First-principles data

## Ca7H4N4Sr in R3m, No. 160
r²SCAN results
isotropic shear modulus μ (Hill approximation): 41.50 GPa
Young's modulus E in the Hill approximation: 100.0 GPa
energy relative to the composition-weighted average of Sr2NH and Ca2NH in their Fd-3m forms: 8.289 meV atom⁻¹
Poisson's ratio from the Hill-averaged bulk and shear moduli: 0.205
longitudinal wave velocity of the polycrystalline aggregate: 6.443 km/s
transverse sound velocity vt of the polycrystalline aggregate: 3.923 km/s

## AgGaTe2 in R3m, No. 160, (11-20) face, 8.9 Å thick
HISS+SOC results
calculated band gap: 1.5 eV
lab value: bulk AgGaTe2 (chalcopyrite, I-42d): band gap 1.32 eV (298 K, direct)

## Ag2AuIn in P-3m1, No. 164, neutral Au monovacancy (V(Au)), pure-element reservoirs, 36-atom supercell
GGA-PBEsol results
formation energy: 1.0 eV

## AlB2-type B2Sc, Sb-on-Sc substitution (Sb(Sc)), substituted fraction x = 1/8
DFT-LDA results
electronic density of states near the Fermi level (within about 0.4 eV): 0.311 states/eV per atom